compound  symmetry  system  method  remark  result
BP:O (F-43m, N_O = 6.7×10²⁰ cm⁻³, 1.56% of P sites)  -  periodic array of neutral dopants, at the undoped r2SCAN lattice, site symmetry 3m, no spin-orbit coupling  LAK on r²SCAN geometries  not checked against measurements  O contribution to the conduction band minimum 1.9 %; spin splitting at the bottom of the conduction band (E_minority − E_majority) -0.106 eV
H-terminated Si(110) (one H per surface Si atom)  -  etch step (*Si)(*SiH)2SiH → the surface without it + SiH2(g) (SiH2 leaving, with its neighbour's H), 1.25 nm² cell  r²SCAN+rVV10  a structure isn't fully relaxed; the saddle covers only part of the step  zero-point contribution to the activation barrier -0.11 eV
regular As-As bond + O, near the Al2O3/GaAs(001) interface, As-terminated  -  1.0 Å into the GaAs from interface 1, the upper As-terminated (001) face of GaAs against Al2O3  DFT-HSE06  one site in one model; the defect moves or rebonds away from this site; this method missed its lab check  Fermi-contact term A_iso for As-75, atom of highest spin density, q = +1 86.4 MHz
(-111) face of monoclinic-phase HfO2 hydroxylated to 2.3 terminal and 2.3 bridging OH nm⁻² with 2.3 coadsorbed H2O nm⁻²  -  N atom (in C6H18N3Sn; bonded to 2 C and Sn) of the adsorbed product of the step O-H* + Sn(NMe2)4 → O-Sn(NMe2)3* + HNMe2, coverage 0.76 per nm²  r²SCAN ΔSCF on r²SCAN+rVV10 geometries  its lab check passed, but had no case like this; the product may have lower forms  N 1s binding energy (referenced to the vacuum level of the adsorbate-free surface, calibrated to one measured line) 402.37 eV
the reaction Cu(Cp)* → Cu(cyclo[CCHCHCHCH])* + H* on Cu(111)  -  -  rev-vdW-DF2  this method puts whole depositions too far uphill; an adsorbate's ring lies on the surface, and has nearly left its metal  reaction energy relative to isolated adsorbed species, without coadsorbate interactions 0.73 eV
amorphous InGaZnO_x (In/Ga/Zn molar ratio 3/1/2)  -  In atom (with a share of the trapped electrons; neighbours O at 2.15, 2.17, 2.23 and 2.23 Å; nearest metal In at 2.78 Å; 4.21 Å from the defect) at interstitial H (charge -1; as a hydroxyl; nearest metals Ga at 2.3 Å, Zn at 2.5 Å, In at 2.6 Å, In at 2.8 Å and Zn at 2.8 Å)  LAK on r²SCAN geometries  such values missed their lab check, which had only other elements; a learned potential made the glass; it may ionize in a larger cell; metals trap two of the electrons, and in HSE06 such forms are almost never as stable as charge +1  ¹¹⁵In NQCC (C_Q) -244 MHz; quadrupolar asymmetry 0.57
(101) face of alpha-cristobalite SiO2 carrying 4.9 hydroxyls per square nanometre as single silanols  -  C atom (in C12H15HfO; bonded to 3 H and C; one of 2 alike) of the adsorbed product of the step O-Hf(MeCp)2(OMe)* + H2O + H2O → O-Hf(MeCp)2(OH)* + MeOH + H2O (earlier: Hf(MeCp)2Me(OMe) binds at O-H and loses Me as CH4), coverage 0.61 per nm²  HSE06 ΔSCF on r²SCAN+rVV10 geometries  not checked against measurements; the product may have lower forms  core-level C 1s binding-energy shift (relative to C bonded to 3 H and C in gaseous Hf(MeCp)2Me(OMe)) 0.23 eV
β-Si3N4(0001) with NH2 and NH coverages of 6.0 and 6.0 nm⁻²  -  band of the rock of NH2 bonded to Mo (one mode per cell) at the reacting site after the step N-MoF5* + NH3 → N-MoF4(NH2)* + HF (earlier: MoF6 binds at N-H and loses F as HF; one surface proton had also moved), 1.5 nm² cell  rev-vdW-DF2  not checked against measurements; the product may have lower forms  surface-normal component of the infrared intensity per cell 13 km/mol
silicon nitride Si-N scission by OH⁻ with N(CH3)4⁺ (aqueous, cluster model Si(NH2)2(OH)-NH2)  -  3 further explicit waters, etchant at 1 mol/L, its parts already together, an alternative to the lowest path found, direct path with no adduct  ωB97M-V/SMD//B3LYP-D4  this method missed its lab check; ωB97M-V's Si-N barriers are far below those from measured etch rates  activation free energy at 25 °C (largest rise from the reactants or any earlier minimum) 75.2 kJ mol⁻¹
Ca-doped rocksalt ZnS with 41.7% of the cation sites substituted  -  stress-free, one quasi-random Zn28Ca20S48 cell  HSE06 on r²SCAN+rVV10 geometries  this method missed its lab check  calculated energy gap (counting any defect levels) 3.16 eV
MgZnSe2  P-4m2  B on Zn's site, an ordered alloy  r²SCAN+rVV10  -  d_min(B–Se), q = -1 2.18 Å; B off-site displacement, q = -1 1.52 Å
clean (001) face of TiSi2 in the C54 structure  -  C atom (bonded to 3 H and N; one of 8 alike) of intact adsorbed Zr(NMe2)4, coverage 0.64 per nm²  r²SCAN on r²SCAN+rVV10 geometries  the thin slab distorts; the surface is metastable, as it has a lower form; a bond of the surface opens  ground-state QTAIM charge of C 0.25 e; Bader charge of C with the core hole (hole charge included) -0.81 e; Bader electrons gained by the adsorbate upon core-hole creation (overestimates the charge transfer) 0.51; difference between the highest and lowest initial-state C 1s shifts of like atoms 0.17 eV
decomposition of surface-bound HCOOH to surface-bound CHOH and O on Ru(0001) with 2.9 coadsorbed PF3 per nm²  -  1.02 nm² cell  harmonic transition-state theory on optB88-vdW//rev-vdW-DF2  the same calculation in rev-vdW-DF2 missed its lab check on clean surfaces' barriers; an adsorbed state may be short-lived  base-10 logarithm of the per-site reverse rate constant in s⁻¹ at 300 °C and unit coverages 2.4
slab of orthorhombic Hf0.5Zr0.5O2 between the (001) faces of two tungsten electrodes, with a further 6.0 O atoms per square nanometre  -  O atom (bonded to 1 Hf at 2.05 Å and 2 W at 2.07 to 2.14 Å; 0.1 Å from the defect's centre; 1.4 Å outside the electrode's outer plane that the polarization points away from) at an O vacancy (1.4 Å outside the electrode's outer plane that the polarization points away from) in a stack  r²SCAN ΔSCF  atoms' shifts narrowly missed their lab check; one small model of the interface; the stack has a lower, rebuilt form; atoms move off their sites; the defect has rebonded away from its first site; the oxide's binding energies are probably too high  O 1s CEBE (zero at EF, scale calibrated to one measured line) 530.54 eV
Mo(110) (clean)  -  band of the bend of CH bonded to two C and two Mo (mixed with the C-C stretch of CH bonded to two C and two Mo; the 6th highest in wavenumber of 7 such; 4 modes per cell) at the reacting site before the step C5H5* + H* → CpH (earlier: CpH dissociates at a bond to H), 1.1 nm² cell  r²SCAN+rVV10  not checked against measurements  surface-normal component of the infrared intensity per cell 1.7 km/mol
homogeneous gas reaction CoH(PF3)4 + H → Co(PF3)4 + H2 (abstraction by H)  -  -  transition-state theory with Eckart tunneling on ωB97M-V//ωB97X-D3(BJ)  not checked against measurements; in ωB97M-V at 300 °C it's limited by collisions, so only an upper bound; part of the path wasn't followed, so the barrier may be higher; overstated, as the saddle lies below the reactants  base-10 logarithm of the high-pressure-limit probability of reaction per collision at 100 °C 0.0; base-10 logarithm of the high-pressure-limit probability of reaction per collision at 200 °C 0.0; base-10 logarithm of the high-pressure-limit probability of reaction per collision at 300 °C 0.0; base-10 logarithm of the high-pressure-limit probability of reaction per collision at 400 °C 0.0
V_N near the Si3N4/GaN interface on the polar faces of GaN  -  6.0 Å into the GaN from interface 2, the N face, (000-1), of GaN against Si3N4  HISS  one site in one model; shallow levels aren't counted  equilibrium charge state with EF = E_VBM of GaN 3 e; q (EF at GaN CBM) -1 e
perovskite SrZrO3 with 1 Sr for Zr and 1 O vacancy in 8 formula units  -  lowest arrangement found, stress-free, space group P1, pseudocubic axes a ≤ b ≤ c, single domain at 0 K and fixed strain  r²SCAN+rVV10 with PBEsol's Born charges and ε∞  this method missed its lab check; the cell is polar, so this may be a frozen ferroelectric's response  ⟨εs⟩ 32.1; εa(0) 30.4; static εr along b 34.1; zero-frequency relative permittivity for E ∥ c 31.7
rhombohedral BaTiO3  R3m  Au on Ti's site  r²SCAN with HSE06 band edges  spin-orbit coupling matters here, and is left out; less sure for a partly filled d or f shell; a charge may not be stable; the host's gap is unsure  (+/0) charge transition level above the VBM 1.77 eV; (+/0) charge transition level below the CBM 2.19 eV; (0/-) charge transition level above the VBM 1.88 eV; (0/-) charge transition level below the CBM 2.08 eV
two-step (AB) thermal ALD of Co on single-crystal Co(0001), A = Co(CO)3(NO), B = O3  -  doses: 10 Pa for 2 s then 100 Pa for 10 s, with 5 s purges  a mean-field microkinetic model on RPBE//rev-vdW-DF2 (worse than guessing on published processes)  this model missed its lab check; the growth of metal is probably false, as such processes give oxides; the model has no sink for the precursor's carbon, so any that stays limits growth; no growth of Co, with solid Co3O4 favoured; that may be false, as this functional puts deposition too far uphill  net growth per cycle (GPC) of Co at 100 °C 0.00 atoms/nm²
the reaction SiH3CH3* → CH3* + SiH3* on Si-terminated NbSi2(10-12) precovered with 7.8 CH3 per nm²  -  1.53 nm² cell  harmonic transition-state theory on optB88-vdW//rev-vdW-DF2  the same calculation in rev-vdW-DF2 missed its lab check on clean surfaces' barriers; the barrier may be far too high, as the path may not begin at the reactant's lowest pose; the surface itself rearranges; the layer rearranges into a higher form than its reference, and a lower one may exist; may include a further rebuilding of the surface; only an estimate, as no saddle converged  log10 of the reactive sticking coefficient at 300 °C, neglecting site blocking by the layer -17.2
Si0.5Ge0.5(100)-(2×1), with one H on each dimer atom, then modified (added O: 1.6 per nm²)  -  recoil ejection of SiH from the surface, kick along the outward normal to the group SiH as a whole, which has 2 Si-Ge and 1 Si-O bonds to the surface and whose Si lies 1.36 Å below the highest atom, 1.22 nm² cell at 0 K, one trajectory after a recoil of 11.69 eV  r²SCAN molecular dynamics  -  restoring force on SiH at 73.93 fs 0.52 eV/Å; restoring force on SiH at 94.84 fs 0.20 eV/Å
amorphous Ga-Zn-O with Ga:Zn = 1:1  -  O atom (bonded to 2 Ga and 1 Zn; 2.22 Å from the defect) at an O vacancy (charge +2; the missing O was bonded to 2 Ga and 2 Zn; nearest metals Ga at 1.8 Å, Ga at 2.0 Å, Zn at 2.1 Å, Zn at 2.6 Å and Zn at 3.4 Å)  DFT-r2SCAN  not checked against measurements; a learned potential made the glass; without the cell's charged background, about 0.2 eV higher per unit of positive charge; with the core hole its sign may differ  initial-state O 1s core-level binding energy shift relative to the O average in the defect-free film 0.36 eV; O 1s BE shift (initial state only, same atom, defective minus pristine) 0.70 eV
bare (110) surface of RuAl  -  ordered monolayer of the carboxylic acid C9H18O2 (R-COOH → RCOO* + ½ H2, R = octyl), 3.99 molecules per nm², 1 per cell  rev-vdW-DF2  not checked against measurements; r2SCAN+rVV10's magnetism here may be an artefact  per-molecule reaction energy ΔEr (from the uncoated surface and gaseous reactant, ΔEr < 0 favorable) -1.95 eV; monolayer formation energy per unit area from the uncoated surface and the gas (negative if favourable) -7.8 eV/nm²; φ (uncoated substrate) 4.95 eV